First-principles data

## Mg3Ta6O11 (space group P-3m1, No. 164)
r2SCAN+rVV10 results
largest longitudinal-mode acousto-optic figure of merit: 6.47 10⁻¹⁵ s³/kg
maximum n⁷p²/(ρv) for Brillouin scattering: 86.0 10⁻⁹ m² s/kg
pressure derivative of the average refractive index (dn/dP): 2.02 10⁻³ per GPa
stress-optical constant C_max: 7.34 per TPa

## Ho2O2S (space group P-3m1, No. 164)
r2SCAN+rVV10 results
largest longitudinal-mode acousto-optic figure of merit: 1.52 10⁻¹⁵ s³/kg
maximum n⁷p²/(ρv) for Brillouin scattering: 100.9 10⁻⁹ m² s/kg
pressure derivative of the average refractive index (dn/dP): 2.10 10⁻³ per GPa
stress-optical constant C_max: 5.27 per TPa

## Ga2Te3 (space group Cc, No. 9)
r2SCAN+rVV10 results
largest longitudinal-mode acousto-optic figure of merit: 100.19 10⁻¹⁵ s³/kg
maximum n⁷p²/(ρv) for Brillouin scattering: 2895 10⁻⁹ m² s/kg
pressure derivative of the average refractive index (dn/dP): 47.87 10⁻³ per GPa
stress-optical constant C_max: 30.7 per TPa

## Cs2NaInCl6 (space group Fm-3m)
DFT (r2SCAN) results
largest longitudinal-mode acousto-optic figure of merit: 9.55 10⁻¹⁵ s³/kg
maximum n⁷p²/(ρv) for Brillouin scattering: 131.2 10⁻⁹ m² s/kg
pressure derivative of the average refractive index (dn/dP): 20.19 10⁻³ per GPa
stress-optical constant C_max: 6.58 per TPa

## ZrOTe (space group P4/nmm)
r2SCAN+rVV10 results
largest longitudinal-mode acousto-optic figure of merit: 1137.69 10⁻¹⁵ s³/kg
maximum n⁷p²/(ρv) for Brillouin scattering: 3750 10⁻⁹ m² s/kg
pressure derivative of the average refractive index (dn/dP): 66.37 10⁻³ per GPa
stress-optical constant C_max: 92.49 per TPa

## Cu2MgGeTe4 (space group I-42m, No. 121)
r2SCAN+rVV10 results
largest longitudinal-mode acousto-optic figure of merit: 249.29 10⁻¹⁵ s³/kg
maximum n⁷p²/(ρv) for Brillouin scattering: 3404.9 10⁻⁹ m² s/kg
pressure derivative of the average refractive index (dn/dP): -42.91 10⁻³ per GPa
stress-optical constant C_max: 41.6 per TPa

## Ca2W3O8 (space group Cm, No. 8)
r2SCAN+rVV10 results
largest longitudinal-mode acousto-optic figure of merit: 4.88 10⁻¹⁵ s³/kg
maximum n⁷p²/(ρv) for Brillouin scattering: 397 10⁻⁹ m² s/kg
pressure derivative of the average refractive index (dn/dP): 2.72 10⁻³ per GPa
stress-optical constant C_max: 9.48 per TPa

## Be2Ge2Sb3P (space group C2, No. 5)
r2SCAN+rVV10 results
largest longitudinal-mode acousto-optic figure of merit: 52.24 10⁻¹⁵ s³/kg
maximum n⁷p²/(ρv) for Brillouin scattering: 1364 10⁻⁹ m² s/kg
pressure derivative of the average refractive index (dn/dP): -16.15 10⁻³ per GPa
stress-optical constant C_max: 30.65 per TPa

## SrBi2Te4 (space group R-3m, No. 166)
r2SCAN+rVV10 results
largest longitudinal-mode acousto-optic figure of merit: 2101 10⁻¹⁵ s³/kg
maximum n⁷p²/(ρv) for Brillouin scattering: 36131.8 10⁻⁹ m² s/kg
pressure derivative of the average refractive index (dn/dP): 146.88 10⁻³ per GPa
stress-optical constant C_max: 169.03 per TPa

## Zn2As2O7 (space group C2/c)
r2SCAN+rVV10 results
largest longitudinal-mode acousto-optic figure of merit: 10.96 10⁻¹⁵ s³/kg
maximum n⁷p²/(ρv) for Brillouin scattering: 78.0 10⁻⁹ m² s/kg
pressure derivative of the average refractive index (dn/dP): 8.06 10⁻³ per GPa
stress-optical constant C_max: 9.60 per TPa

## SrMg2Sb2 (space group P-3m1, No. 164)
r2SCAN+rVV10 results
largest longitudinal-mode acousto-optic figure of merit: 7.99 10⁻¹⁵ s³/kg
maximum n⁷p²/(ρv) for Brillouin scattering: 246 10⁻⁹ m² s/kg
pressure derivative of the average refractive index (dn/dP): 2.46 10⁻³ per GPa
stress-optical constant C_max: 23.5 per TPa

## La2(CN2)NCl (space group Cmmm)
r2SCAN+rVV10 results
largest longitudinal-mode acousto-optic figure of merit: 6.19 10⁻¹⁵ s³/kg
maximum n⁷p²/(ρv) for Brillouin scattering: 373.3 10⁻⁹ m² s/kg
pressure derivative of the average refractive index (dn/dP): 8.44 10⁻³ per GPa
stress-optical constant C_max: 20.7 per TPa

## SrTa2O6 (space group C2/c)
r2SCAN+rVV10 results
largest longitudinal-mode acousto-optic figure of merit: 2.57 10⁻¹⁵ s³/kg
maximum n⁷p²/(ρv) for Brillouin scattering: 151.1 10⁻⁹ m² s/kg
pressure derivative of the average refractive index (dn/dP): 3.49 10⁻³ per GPa
stress-optical constant C_max: 12.1 per TPa

## wurtzite-stannite Cu2CdSiSe4
r2SCAN+rVV10 results
largest longitudinal-mode acousto-optic figure of merit: 20.42 10⁻¹⁵ s³/kg
maximum n⁷p²/(ρv) for Brillouin scattering: 120.6 10⁻⁹ m² s/kg
pressure derivative of the average refractive index (dn/dP): -5.62 10⁻³ per GPa
stress-optical constant C_max: 34.8 per TPa

## γ-BaAlF5
r2SCAN+rVV10 results
largest longitudinal-mode acousto-optic figure of merit: 2.27 10⁻¹⁵ s³/kg
maximum n⁷p²/(ρv) for Brillouin scattering: 47.1 10⁻⁹ m² s/kg
pressure derivative of the average refractive index (dn/dP): 5.55 10⁻³ per GPa
stress-optical constant C_max: 1.76 per TPa

## calcium-ferrite-type CaGa2O4 (space group Pnma, No. 62)
DFT (r2SCAN) results
largest longitudinal-mode acousto-optic figure of merit: 1.04 10⁻¹⁵ s³/kg
maximum n⁷p²/(ρv) for Brillouin scattering: 23.3 10⁻⁹ m² s/kg
pressure derivative of the average refractive index (dn/dP): -1.86 10⁻³ per GPa
stress-optical constant C_max: 2.52 per TPa